Relaxed structures from a DFT study of a free-standing 0.69 nm thick (100) film of NbAs (I41md); 4 atomic layers, with 2.4 Cl atoms/nm² adsorbed in an ordered layer on the top face

They can include metastable forms, forms that only their symmetry keeps from distorting, and reference structures, such as a clean host or a free molecule. Many lattices were held, and may come from another functional.

A film (8 As, 1 Cl and 8 Nb atoms), relaxed in PBEsol:
17
Lattice="3.4692 0 0 0 11.7848 0 0 0 20.2" pbc="T T F"
As 3.467 9.985 7.325
As 1.73 1.256 7.516
Nb 1.729 5.442 7.814
Nb 3.465 3.147 7.917
Nb 1.731 8.833 8.928
Nb 3.466 0.058 9.075
As 3.464 6.802 9.177
As 1.731 3.869 9.711
As 3.465 9.729 10.612
As 1.731 0.777 10.992
Nb 1.73 6.088 11.082
Nb 3.466 2.765 11.234
Nb 1.729 9.023 12.392
Nb 3.466 11.372 12.468
As 1.731 4.062 12.705
As 3.465 7.124 12.75
Cl 1.73 4.128 14.895

A film (8 As, 1 Cl and 8 Nb atoms), relaxed in PBEsol:
17
Lattice="3.4692 0 0 0 11.7848 0 0 0 20.2" pbc="T T F"
As 3.463 9.957 7.352
As 1.729 1.262 7.482
Nb 1.732 5.488 7.748
Nb 3.464 3.165 7.8
Nb 1.73 8.824 8.983
Nb 3.464 0.066 9.05
As 3.466 6.773 9.187
As 1.729 3.849 9.596
As 3.465 9.779 10.643
As 1.73 0.859 10.965
Nb 1.732 5.984 11.085
Nb 3.465 2.893 11.246
Nb 1.732 8.939 12.342
Nb 3.464 11.501 12.539
As 3.466 7.082 12.723
As 1.731 4.083 12.829
Cl 3.468 0.029 14.796

A film (8 As, 1 Cl and 8 Nb atoms), relaxed in PBEsol:
17
Lattice="3.4692 0 0 0 11.7848 0 0 0 20.2" pbc="T T F"
As 3.466 9.939 7.264
As 1.731 1.184 7.424
Nb 1.731 5.408 7.709
Nb 3.466 3.09 7.766
Nb 1.731 8.752 8.855
Nb 3.466 0.023 9.022
As 3.466 6.708 9.135
As 1.732 3.783 9.566
As 3.466 9.665 10.522
As 1.731 0.767 10.961
Nb 1.731 5.924 11.04
Nb 3.466 2.822 11.204
Nb 1.731 8.918 12.261
Nb 3.466 11.281 12.399
As 1.731 4.023 12.753
As 3.465 6.997 12.75
Cl 3.455 6.16 14.825

A film (8 As, 1 Cl and 8 Nb atoms), relaxed in PBEsol:
17
Lattice="3.4692 0 0 0 11.7848 0 0 0 20.2" pbc="T T F"
As 0.03 10.005 7.336
As 1.766 1.314 7.454
Nb 1.766 5.502 7.815
Nb 0.031 3.203 7.912
Nb 0.031 0.113 9.038
Nb 1.764 8.874 8.971
As 0.03 6.825 9.206
As 1.765 3.89 9.713
As 0.029 9.823 10.631
As 1.765 0.953 10.887
Nb 1.764 6.055 11.126
Nb 0.03 2.981 11.428
Nb 1.764 9.085 12.382
Nb 0.031 11.645 12.423
As 0.029 7.233 12.686
As 1.762 4.291 12.981
Cl 0.026 1.686 13.914

A film (8 As, 1 Cl and 8 Nb atoms), relaxed in PBEsol:
17
Lattice="3.4692 0 0 0 11.7848 0 0 0 20.2" pbc="T T F"
As 3.463 9.95 7.347
As 1.729 1.251 7.48
Nb 1.729 5.488 7.732
Nb 3.463 3.159 7.789
Nb 1.729 8.81 8.969
Nb 3.463 0.056 9.065
As 3.463 6.761 9.181
As 1.729 3.85 9.579
As 3.463 9.741 10.634
As 1.729 0.897 10.937
Nb 1.729 5.963 11.101
Nb 3.463 2.911 11.237
Nb 1.729 9.022 12.39
Nb 3.463 11.444 12.455
As 3.463 7.126 12.64
As 1.729 4.063 12.844
Cl 1.729 10.842 14.212

A film (8 As, 1 Cl and 8 Nb atoms, net moment 0.3 μB), relaxed in r2SCAN:
17
Lattice="3.4692 0 0 0 11.7848 0 0 0 20.2" pbc="T T F"
As 3.463 9.926 7.318
As 1.729 1.237 7.412
Nb 3.463 3.164 7.739
Nb 1.729 5.477 7.69
Nb 3.463 0.041 9.024
Nb 1.729 8.821 8.963
As 3.463 6.762 9.16
As 1.729 3.856 9.555
As 3.463 9.755 10.653
As 1.729 0.891 10.944
Nb 1.729 5.95 11.13
Nb 3.463 2.917 11.238
Nb 1.729 9.041 12.431
Nb 3.463 11.449 12.49
As 3.463 7.129 12.678
As 1.729 4.045 12.868
Cl 1.729 10.878 14.3
